gas-phase ligand exchange between Si(CH3)3(N(CH3)2) and SiCl(CH3)3 to give SiCl(CH3)2(N(CH3)2) and Si(CH3)4 was studied in transition-state theory with Eckart tunneling on PW6B95-D3(BJ)//ωB97X-D3(BJ) (remark: not checked against measurements), where its log10 of the high-pressure-limit rate constant (cm³ molecule⁻¹ s⁻¹) at 100 °C equals -45.6, its log10 of the high-pressure-limit rate constant (cm³ molecule⁻¹ s⁻¹) at 200 °C equals -39.3, its log10 of the high-pressure-limit rate constant (cm³ molecule⁻¹ s⁻¹) at 300 °C equals -35.2 and its log10 of the high-pressure-limit rate constant (cm³ molecule⁻¹ s⁻¹) at 400 °C equals -32.3.
The etch step (*O)SiF3 + NF3(g) → *ONF2 + SiF4(g) (NF3 breaking the last Si-O back bond; once the site has reacted with 1 HF) on amorphous SiO2 with 4.1 F per nm² (at the Si that starts bonded to F at 1.56, F at 1.57, F at 1.57 and O at 1.61 Å, whose 1.61 Å bond breaks, 1.45 nm² cell) was studied in HSE06-D3(BJ)//r2SCAN+rVV10 (remark: one edge is a state of the slab's back; one patch of a glass that a learned potential made; one site of one small amorphous model; the surface is metastable, as it has a lower form), where its slab LUMO energy vs. vacuum after reaction, with any gas-phase product removed equals -2.31 eV.
A Ga atom (bonded to 4 O; to 5 O without the defect; 2.21 Å from the defect) at an O vacancy holding one H (charge +1; as H on metal; the missing O was bonded to 2 Ga and 2 Zn; nearest metals Ga at 2.2 Å, Zn at 2.4 Å, Ga at 2.4 Å, Zn at 2.6 Å and Ga at 3.5 Å) in a-Ga-Zn-O (cation ratio Ga:Zn = 2:1) was studied in r²SCAN (remark: such values missed their lab check; a learned potential made the glass), where its ⁷¹Ga quadrupolar coupling constant C_Q equals -17.3 MHz and its quadrupole asymmetry parameter η equals 0.55.
A vacancy of Hf next to interstitial H in monoclinic HfO2 [P21/c] (net spin 1 μB at charge 0 and 0 μB at charge -1) was studied in HISS + one-dimensional multiphonon theory with HSE06 coupling (remark: the host also self-traps holes; from an extrapolated curve; near or past the s-wave limit, so it only shows fast capture; such values missed their lab check badly, and real capture can be far faster), where its hole capture cross-section σ_p at room temperature via direct multiphonon emission, defect charge q = -1 before capture equals 1.1e-13 cm².
Within ωB97M-V/C-PCM//B3LYP-D4, the breaking of the silicon-silicon bond in SiH(SiH3)F-SiH3 (a molecular model of silicon) by the NH2O⁻ ion in water (plus 3 explicit H2O, etchant conc. 1 M, proceeding associatively) (remark: this method missed its lab check) is found to have a free energy of the pre-reaction complex with respect to the isolated reactants at 25 °C of 23.4 kJ mol⁻¹, a Gibbs free energy of the first intermediate (adduct) relative to the separated reactants at 25 °C of -46.2 kJ mol⁻¹, a Gibbs energy of the 2nd intermediate with respect to the infinitely separated reactants at 25 °C (bond ruptured, new group attached to the centre) of 0.4 kJ mol⁻¹, a G_rel of the 3rd TS (Si-O bond-forming step, T = 25 °C, zero at separated reactants) of 3.8 kJ mol⁻¹, a ΔG(INT3) vs. separated reactants (bond broken, new group on the center, 25 °C) of 2.0 kJ mol⁻¹ and a relative Gibbs energy of the post-reaction complex (25 °C, separated reactants as zero) of -145.5 kJ mol⁻¹.
HfO2 (polar orthorhombic Pca2₁) doped with Lu on 6.25% of the cation sublattice and charge-balanced by vacancies on 1.56% of O sites (film orientation (001), biaxial strain +2%, alloy model: one Hf30Lu2O63 SQS, domain state: single, tensor axes: 1 = long axis, 3 = P direction from the fluorite reference) was studied in r²SCAN (remark: not checked against measurements), where its e33 piezoelectric coefficient equals -1.92 C/m², its e31 piezoelectric coefficient equals -3.26 C/m², its e32 piezoelectric coefficient equals -1.81 C/m², its e15 piezoelectric coefficient equals -0.64 C/m² and its e24 piezoelectric coefficient equals 0.35 C/m².
The etch step (*Si)2(*SiH)SiBr + HBr(g) → (*Si)(*SiH)SiBr2 + *SiH (HBr breaking the Si-Si back bond) on (100) silicon with a 2×1 dimer reconstruction and every dimer atom singly H-terminated (1.18 nm² surface cell) was studied in rev-vdW-DF2//r2SCAN+rVV10 (remark: not checked against measurements), where its adsorption energy of the pre-reaction complex (negative if exothermic) equals -0.20 eV and its reaction energy ΔE_r (product relative to isolated reactants) equals -0.08 eV.
Within RPBE//r2SCAN+rVV10, the reaction HCl(g) → Cl(surface) + 1/2 H2(g) on In0.5Ga0.5As(110) surface carrying 8.2 adsorbed chlorine atoms per nm², with no adsorbates beforehand (1.46 nm² surface cell) (remark: r2SCAN+rVV10 missed its lab check on metals; a rebuilt layer, which a real surface needn't reach; the alloy is an ordered stand-in) is found to have a mean ΔE_rxn from zero up to this coverage of -0.46 eV.
Within HSE06, a Ru substitutional on Bi in Aurivillius-phase Ta2Bi2SrO9 [No. 36] is found to have a lowest stable charge state q of -1 e.
the 2nd intermediate of water cleaving the Si–O bond of Si(OH)F2–OSiH3 (cluster model, SiO2) in aqueous solution (6 further explicit waters, in pure water, associative path; at this point: adduct) was studied in B3LYP-D4/C-PCM, where its r(Si–O_leaving) equals 1.656 Å.
A freestanding nanowire (growth direction [100], diameter 1.01 nm) of AlTi [No. 123] (4-atom-cell indexing, 20-atom axial period of stoichiometry Al10Ti10) was studied in PBEsol on rescaled r2SCAN geometries, where its max. site magnetic moment equals 0.96 μB, its algebraically smallest magnetic moment on any atom (largest moment defined as positive) equals -0.72 μB and its sum of local magnetic moments per 20-atom cell equals 2.77 μB.
In/Y co-doped rocksalt AlN with 8.33% In and 8.33% Y on the cation sites (zero pressure, one Al40In4Y4N48 SQS) was studied in LDA (remark: the same calculation in r2SCAN+rVV10 missed its lab check), where its relative energy (wurtzite phase = 0) equals 305.3 meV per formula unit.
Within r2SCAN+rVV10, monoclinic (P21/c) Hf0.5Zr0.5O2 where Sc occupies 3.12% of the cation sites and H occupies 1.56% of the anion sites (zero pressure, one Zr16Hf15ScO63H SQS) is found to have an effective coordination number (ECN) of O of 3.5, a d_mean(O), bond length of 2.134 Å, an effective coordination number (ECN) of H of 2.9 and a d_mean(H), bond length of 2.137 Å.
Within HISS, N_O point defect close to the interface of amorphous Al2O3 on amorphous InGaZnO4 (layer: amorphous Al2O3, distance from interface 2: 1.4 Å, bonded atoms: 3 Al) (remark: one site in one model; a metastable level in HSE06; includes a wider rearrangement of the stack; not converged with the cell's size; the same calculation in HSE06 missed its lab check) is found to have a defect level (+3/+2) above E_V of a-InGaZnO4 of 2.26 eV.
Within r2SCAN+rVV10, OH on S's site in free-standing monolayer PdS2 (pentagonal) (remark: such values missed their lab check) is found to have a trap level E_t − E_v (+/0) of -0.21 eV, a trap depth E_c − E_t (+/0) of 1.65 eV, a vacuum-aligned ε(+1/0) of -5.96 eV, a trap level E_t − E_v (0/-) of 0.93 eV, a trap depth E_c − E_t (0/-) of 0.51 eV and a vacuum-aligned ε(0/-1) of -4.82 eV.
A Sc substitutional on Zr next to a F substitutional on O in monoclinic ZrO2 (charge +1, spin 1/2, on the O site with 3 Zr at a mean 2.09 Å, about C1 symmetry, nucleus: Zr with 7 O at 2.05 to 2.24 Å, 2.19 Å from the atom with the most spin) was studied in r2SCAN on HSE06 geometries (remark: the isotropic part lacks core polarization; in a test radical the isotropic part was over 25% off the all-electron value), where its anisotropic component (A∥ − A_iso)/2 of the ⁹¹Zr hyperfine tensor equals 0.49 MHz.
Within r2SCAN + T-matrix and Boltzmann transport, a Pb substitutional on Ga in GaInZnO4 [No. 160] (ordered structure, charge state +1, phonon-carrier scattering neglected, defect concentration 1×10²⁰ cm⁻³, directionally averaged) (remark: this method missed its lab check on dopants that give free carriers; the defect's scattering is probably a little low; the real, disordered material conducts heat much less well; probably a little high, from the phonon mesh) is found to have a decrease in the lattice contribution to the thermal conductivity at room temperature of 24 % and a thermal resistivity increment ΔW (300 K) of 14 m K/kW.
An In atom (with a share of the trapped electrons; neighbours O at 2.25, 2.26, 2.34, 2.34 and 2.43 Å; nearest metal Zn at 2.97 Å; 2.41 Å from the defect) at interstitial H (charge -1; as a hydroxyl; nearest metals Zn at 2.4 Å, In at 2.4 Å, Zn at 2.4 Å, In at 2.5 Å and Zn at 2.9 Å) in In-Ga-Zn oxide (amorphous, 5:1:6 metal atomic ratio) was studied in r²SCAN (remark: a learned potential made the glass; the structure isn't a minimum in HSE06; it may ionize in a larger cell; metals trap two of the electrons, and in HSE06 such forms are almost never as stable as charge +1), where its n_s(defect) − n_s(no defect) within the same atom's sphere equals 0.19.
Ru(CO)4 adsorbed on Ru/Si-terminated CsCl-type RuSi(110) precovered with 5.1 Cl per nm² (0.97 nm² cell) was studied in rev-vdW-DF2 (remark: the layer rearranges into a higher form than its reference, and a lower one may exist), where its q_Bader(ads) equals -0.32 e, its adsorption-induced work function change equals 0.45 eV and its highest unscaled harmonic adsorbate frequency ω_max equals 2043 cm⁻¹.
Within r2SCAN on r2SCAN+rVV10 geometries, a surface Cu atom (bonded to 9 Cu, and to Al of the adsorbate; level with the adsorbate-free surface's top heavy atom) beside intact adsorbed AlH3(NEtMe2) on bare Cu(111) (coverage 1.14 per nm²) (remark: at best metastable, as a reacted form is lower) is found to have a Cu Bader charge (ground state) of -0.10 e and a final-state Bader charge of Cu, including the core-hole charge of 0.38 e.
An O atom (bonded to 3 Al at 1.79 to 1.94 Å; 4.3 Å from the defect's centre; 4.4 Å into the amorphous Al2O3 from the other interface) at an O vacancy (charge +2; 3.3 Å into the amorphous Al2O3 from the interface) in a stack of all-amorphous Al2O3-on-In3GaZn2O8 stack was studied in HSE06 ΔSCF (remark: atoms' shifts narrowly missed their lab check; one small model of the interface; includes a wider rearrangement of the stack), where its O 1s binding energy shift relative to the average inside the defect-free amorphous Al2O3 equals 0.98 eV.
Within binary-encounter-Bethe (BEB) theory on G0W0 levels//ωB97X-D3(BJ), gaseous Mo(CO)5(PH3) (name: pentacarbonyl(phosphine)molybdenum) (remark: not checked against measurements) is found to have a total ionization cross section at an incident electron energy of 50 eV of 24.1 Å², a total ionization cross section at an incident electron energy of 70 eV of 26.0 Å², a total ionization cross section at an incident electron energy of 100 eV of 25.8 Å², a total ionization cross section at an incident electron energy of 200 eV of 21.2 Å², a total ionization cross section at an incident electron energy of 500 eV of 12.8 Å² and a total ionization cross section at an incident electron energy of 1000 eV of 7.86 Å².
diffusion of the N vacancy along the Σ17 (410)[001] symmetric tilt grain boundary in rock-salt TiN was studied in RPBE (remark: not checked against measurements), where its E_m along [001] equals 1.76 eV, its E_m along [1-40] equals 2.47 eV, its minimum migration barrier over directions, relative to the bulk value equals -1.57 eV and its migration barrier in the easiest direction minus the bulk's, plus the segregation energy equals -1.31 eV.
Nb(CH3)3Cl2* dissociation to Nb(CH2)(CH3)2Cl2* + H* over Si-precovered, Si-terminated NbSi2(10-12) (13.7 adatoms/nm²) (surface cell area 1.53 nm²) was studied in harmonic transition-state theory on r2SCAN+rVV10//rev-vdW-DF2 (remark: the same calculation in rev-vdW-DF2 missed its lab check on clean surfaces' barriers; an adsorbed state may be short-lived; a ligand has nearly left the adsorbed molecule; the layer has a lower arrangement that the search missed; may be too fast, as any rise to the separated fragments isn't counted), where its log10 k_fwd (s⁻¹) at 200 °C equals -1.3, its log10 k_fwd (s⁻¹) at 300 °C equals 1.2 and its log10 k_fwd (s⁻¹) at 400 °C equals 3.0.
Within r²SCAN, an O atom (bonded to 3 Ga; 2.34 Å from the defect) at interstitial H (charge -1; as H on metal; nearest metals Ga at 1.6 Å, Zn at 2.4 Å, Ga at 2.8 Å, Zn at 2.9 Å and Ga at 3.0 Å) in In-Ga-Zn oxide (amorphous, 1:4:1 metal atomic ratio) (remark: not checked against measurements; a learned potential made the glass; usually not the lowest form at this charge; without the cell's charged background, about 0.2 eV higher per unit of positive charge; with the core hole its sign may differ) is found to have an initial-state ΔBE(O 1s) vs. the O mean in the defect-free film of 0.01 eV and a ΔE_B(O 1s, initial state) with respect to the same site in the defect-free cell of -0.24 eV.
An Al-site vacancy next to a Zr substitutional on Al in wurtzite AlN (charge 0, spin 1, about Cs symmetry, nucleus: Zr with 5 N at 1.95 to 2.57 Å, part of the defect, 4.27 Å from the atom with the most spin) was studied in HSE06 (remark: the sign means little, as η is near 1), where its C_Q(⁹¹Zr) equals -37.9 MHz and its η equals 0.97.
Within r2SCAN+rVV10//rev-vdW-DF2, the decomposition of Ni(CH2CHCH2)2* to Ni(CH2CHCH2)* + CH2CHCH2* on C2H5-covered Al/Ni-terminated NiAl(110) at 5.3 C2H5/nm² (surface cell area 0.94 nm²) (remark: the same calculation in rev-vdW-DF2 missed its lab check on clean surfaces' barriers; the layer has a lower arrangement that the search missed; the layer rearranges into a higher form than its reference, and a lower one may exist; it binds differently on the clean surface) is found to have a change in apparent activation energy relative to the clean surface, both measured from the gas phase of 1.93 eV.
Within harmonic transition-state theory on RPBE//rev-vdW-DF2, the elementary step CH3CH(CH3)OH* → CH3CH(CH2)OH* + H* on CH2CHCH2-covered Rh(111) with 3.0 preadsorbed CH2CHCH2 per nm² (surface cell area 1.01 nm²) (remark: any barrier to entering the layer is left out; may be too fast, as any rise to the separated fragments isn't counted) is found to have a log10 of the unblocked reaction probability per gas-surface encounter at 300 °C (no blocking by the layer) of -17.9.
Within HISS, an Al vacancy near the interface of a SiO2 layer on the polar faces of Al0.25Ga0.75N (3.1 Å into the Al0.25Ga0.75N from interface 1, the metal face, (0001), of Al0.25Ga0.75N against SiO2, site bonded to 4 N) (remark: one site in one model; a broken-symmetry spin state; the same calculation in HSE06 missed its lab check) is found to have a spacing of the (q/q−1) and (q+1/q) charge transition levels, U_eff = ε(q/q−1) − ε(q+1/q), at q = 0 of 0.45 eV.
Within detailed balance with unit sticking on rev-vdW-DF2, Al(N(CH3)2)2Cp/Ni2Al3(10-11) (Al-terminated) (remark: this method missed its lab check on binding energies; an adsorbate's ring lies on the surface, and has nearly left its metal) is found to have a lg(k_des/s⁻¹) at T = 200 °C of -13.1, a lg(k_des/s⁻¹) at T = 300 °C of -7.0 and a lg(k_des/s⁻¹) at T = 400 °C of -2.7.
α-Ga2O3 (R-3c) with F/(F+O) = 4.17% (2.6×10²¹ cm⁻³) (neutral dopants in a periodic supercell, undoped r2SCAN lattice parameters, without SOC) was studied in r²SCAN (remark: not checked against measurements), where its valence-band shift ΔE_v relative to the undoped crystal, aligned at the host cores equals -0.078 eV, its unfolded weight at the valence band edge E_v equals 91 %, its projection of the VBM state onto F equals 0.2 %, its doping-induced conduction band edge shift (aligned at the host cores) equals -0.200 eV, its fraction of spectral weight preserved at the conduction band edge equals 99 % and its fluorine character of the conduction band edge equals 1.0 %.
Within RPBE//r2SCAN+rVV10, the etch reaction LaF3(s) + 3 NH3(g) → La(NH2)3(g) + 3 HF(g) of bulk LaF3 [P-3c1] (remark: only r2SCAN+rVV10 has a lab check's verdict) is found to have an energy of the overall reaction per atom removed of 7.08 eV.